Formula  Symmetry  Case  Theory  Result
(001) Ba3Fe2O5Te surface  P4/mmm  half a layer of Te termination above Ba  r²SCAN  surface energy σ 0.64 J/m^2
Ba3SnTeS4  Cmcm  H_i defect  r2SCAN+rVV10 with HSE06 band edges  E(+/-) - E_VBM 1.54 eV; E_CBM - E(+/-) 1.22 eV